Computed values

We ran r2SCAN ΔSCF on an In atom (neighbours O at 2.11, 2.11, 2.15, 2.21 and 2.55 Å; H at 1.79 Å; nearest metal Ga at 3.10 Å; 1.79 Å from the defect) at interstitial H (charge -1; as H on metal; nearest metals In at 1.8 Å, In at 1.8 Å, Ga at 3.0 Å, Ga at 3.1 Å and In at 3.3 Å) in amorphous In-Ga-O with In:Ga = 2:1 (remark: not checked against measurements; a learned potential made the glass; usually not the lowest form at this charge; without the cell's charged background, about 0.2 eV higher per unit of positive charge) and found that its In 3d binding energy relative to the average for indium in the defect-free film is -0.26 eV.
We ran r2SCAN+rVV10//rev-vdW-DF2 on the reaction Al(C2H5)(dmap)* → Al(C2H5)* + dmap* on Al/Cu-terminated θ-CuAl2(101) (dmap: 1-dimethylamino-2-propoxide) (remark: the same calculation in rev-vdW-DF2 missed its lab check) and found that its barrier height from the adsorbed reactant to the transition state is 1.58 eV.
We ran r2SCAN+rVV10 on one triplet O2 molecule in a-Al₃O₃N (at rest in the deepest energy well of a single cell, centered 2.15 Å from the closest atom of the undisturbed matrix, with a closest contact of 1.95 Å between O and Al) (remark: a learned potential made the glass; bonds of the glass change; the search can miss sites where the gas takes an electron or reacts; the gas is partly an ion, which semilocal DFT favours; some of the gas's spin passes to the glass) and found that its total Bader charge of the molecule is -1.04 e, its spin moment on the molecule normalized to the free-molecule value is 0.45, its molecular bond length is 1.340 angstrom, its largest shift in position of a host atom is 0.38 angstrom and its glass strain energy is 2.68 eV.
We ran r²SCAN on a complex of a silicon substitutional on gallium and a zinc substitutional on gallium in beta-Ga₂O₃ (defect charge 0, Ga site with CN = 4, host d(Ga–O) = 1.84–1.87 Å) (remark: such values missed their lab check, which had only other elements) and found that its Ga 2p binding-energy shift from the defect-free crystal in the initial-state approximation (average of 2 atoms 2.9 Å from the defect center) is 0.06 eV, its initial-state shift in Ga 2p core-electron binding energy (ΔCEBE) from its perfect-crystal value, for a single atom 3.6 Å from the defect center is -0.08 eV, its initial-state shift in Ga 2p core-electron binding energy (ΔCEBE) from its perfect-crystal value, for a single atom 4.2 Å from the defect center is 0.22 eV, its initial-state ΔEB(Ga 2p), defective minus perfect crystal, for a single atom 4.5 Å from the defect centre (lower signed value of 2 site types there) is -0.26 eV and its initial-state Ga 2p core-level binding energy shift relative to the pristine crystal for an atom 4.5 Å from the defect center (higher value of 2 inequivalent site types at that distance) is 0.27 eV.
We ran HSE06 on a tungsten substitutional on boron in Al₇BN₈ [Cm] (ordered alloy) (remark: spin-orbit coupling matters here, and is left out; less sure for a partly filled d or f shell; the host's gap may be too narrow) and found that its (3+/2+) defect level above the top of the valence band is 1.42 eV, its (3+/2+) defect level below the bottom of the conduction band is 3.62 eV, its (2+/+) defect level above the top of the valence band is 1.95 eV, its (2+/+) defect level below the bottom of the conduction band is 3.09 eV, its (+/0) defect level above the top of the valence band is 3.65 eV and its (+/0) defect level below the bottom of the conduction band is 1.39 eV.
We ran PBEsol ΔSCF on r2SCAN+rVV10 geometries on a C atom (bonded to 2 H and 2 C) of intact adsorbed CpH on bare NiSi(010), in the setting Pnma, whose b is the shortest axis (coverage 0.89 per nm²) (remark: its lab check passed, but had no case like this; the thin slab distorts; the surface is metastable, as it has a lower form) and found that its C 1s binding energy (referenced to the Fermi level, calibrated to one measured line) is 284.51 eV.
We ran r²SCAN on an interfacial O-vacancy–2H complex at the Al₂O₃/GaAs(001) interface with Ga termination (0.1 Å into the amorphous Al2O3 from interface 1, the upper cation-terminated (001) face of GaAs against Al2O3) (remark: one site in one model; includes a wider rearrangement of the stack; a lower structure may be missing; not checked against measurements) and found that its energy released on binding 2 free H atoms at constant charge +2 is 3.85 eV, its binding energy relative to 2 atomic H (positive if bound), Fermi level at the center of the GaAs bandgap is 3.85 eV and its energy released on binding 2 free H atoms, EF = E_CBM of GaAs is 4.24 eV.
When a Si vacancy near the interface of Al₂O₃ on the (0001) face of 4H-SiC (Si-face (0001) 4H-SiC/Al₂O₃ interface 1, 0.8 Å into the 4H-SiC, 3C+1O coordination) is calculated with HISS (remark: one site in one model; the defect moves or rebonds away from this site; includes a wider rearrangement of the stack; not converged with the cell's size; a broken-symmetry spin state; the same calculation in HSE06 missed its lab check), the effective correlation energy U_eff at charge state -2 is -1.00 eV.
When an O atom (neighbours Ga at 1.81 Å (which has 4 O), Zn at 2.05 Å (4 O), In at 2.16 Å (6 O)) in amorphous phase of In-Ga-Zn-O with 2:1:3 cation stoichiometry (defect-free quenched configuration #5) is calculated with r2SCAN ΔSCF (remark: not checked against measurements; a learned potential made the glass), the O 1s binding energy relative to the average for oxygen in the defect-free film is -0.19 eV.
We ran LAK ΔSCF on r2SCAN geometries on an added N atom (bonded to 3 Hf at 2.03 to 2.09 Å; 4.5 Å into the monoclinic HfO2(010) from the electrode's outer plane) at N on O's site (4.5 Å into the monoclinic HfO2(010) from the electrode's outer plane) in a stack of Mo(110)/monoclinic HfO₂(010)/Mo(110) with an excess of 5.6 O atoms nm⁻² (remark: atoms' shifts narrowly missed their lab check; one small model of the interface; the oxide's binding energies are probably too high) and found that its N 1s BE (vs. EF, calibrated to one measured line) is 395.52 eV.
We ran LAK on r2SCAN geometries on a Zn atom (bonded to 5 O; to 4 O without the defect; 3.58 Å from the defect) at an O vacancy holding two H (charge 0; as two H on metals; the missing O was bonded to 2 Ga and 1 Zn; nearest metals Ga at 1.7 Å, Zn at 1.8 Å, Ga at 2.1 Å, Ga at 3.0 Å and Ga at 3.3 Å) in amorphous Ga-Zn-O with Ga:Zn = 2:1 (remark: such values missed their lab check; a learned potential made the glass) and found that its ⁶⁷Zn quadrupole coupling C_Q (eQV_zz/h) is 15.6 MHz.
When the V_Si–C complex in TaSi₂ [P6₂22] (C coordinated by 5 Si and 5 Ta, vacancy formation energy included, C from CH₄ releasing H₂, removed Si referenced to elemental Si) is calculated with PBEsol on rescaled r2SCAN geometries (remark: not checked against measurements), the E_sol (no ZPE) is 4.82 eV and the solution energy including r2SCAN zero-point energy is 4.20 eV.
When the gas-phase insertion pathway from Ta(CH₃)₃Cl₂ + SiHCl to Ta(SiHCl₂)(CH₃)₃Cl is calculated with PW6B95-D3(BJ)//ωB97X-D3(BJ) (remark: the same calculation in ωB97M-V missed its lab check on transition metals' reaction enthalpies), the H(products) − H(reactants) at 298 K is -127.6 kJ mol⁻¹.
When SiMe3(NHSiMe3) adsorbed on bare TiN(111), ending in Ti (not dissociated, surface concentration 0.68E14 cm-2) is calculated with r2SCAN+rVV10 (remark: the slab's magnetism is unchecked; the slab's magnetism is probably much exaggerated; at best metastable, as a reacted form is lower in r2SCAN+rVV10), the adsorbate net charge from Bader analysis is -0.55 e, the change in work function on adsorption (ΔΦ) is -1.28 eV and the absolute net spin population of the adsorbate from Hirshfeld analysis is 0.81 Bohr magnetons.
When a Zn atom (bonded to 4 O; 2.54 Å from the defect) at interstitial H (charge -1; as a hydroxyl; nearest metals Zn at 2.2 Å, Zn at 2.4 Å, Zn at 2.4 Å, Zn at 2.5 Å and Zn at 2.6 Å) in amorphous Ga-Zn-O with Ga:Zn = 1:2 is calculated with LAK on r2SCAN geometries (remark: such values missed their lab check; a learned potential made the glass; metals trap two of the electrons, and in HSE06 such forms are almost never as stable as charge +1; includes a lasting rearrangement of the glass), the ⁶⁷Zn quadrupole coupling C_Q (eQV_zz/h) is 36.8 MHz.
When a single Pd adatom at an A step (with a square microfacet) of Co(0001) is calculated with RPBE (remark: the same calculation in r2SCAN+rVV10 missed its lab check on barriers), the upper-terrace surface diffusion activation energy, hop mechanism is 0.114 eV, the migration barrier along the step bottom, by hopping is 0.364 eV, the step-descent barrier by hopping, from the upper step edge is 0.559 eV, the step-edge (Ehrlich–Schwoebel) barrier for interlayer hopping, descent saddle minus terrace saddle is 0.370 eV, the Ea for step descent by exchange (initial state at the upper step edge) is 0.423 eV and the Ehrlich-Schwoebel (ES) barrier, exchange mechanism, as descent saddle minus terrace saddle is 0.233 eV.